First-principles data

baddeleyite-type HfO₂, La dopant on a Hf site next to a Ta dopant on a Hf site (LaHf–TaHf), charge -1, spin 1/2, about C1 symmetry, nucleus: Ta with 7 O at 1.98 to 2.25 Å, part of the defect and with the most spin; hybrid DFT (HSE06) (remark: transition-metal guests' couplings missed their lab check; much of the isotropic part may be the PAW potential's error; the PAW potential made test molecules' isotropic parts too large; the orbital term is left out, and may be large; the isotropic part lacks core polarization; in a test radical the isotropic part was over 25% off the all-electron value); isotropic hyperfine coupling constant of ¹⁸¹Ta -458 MHz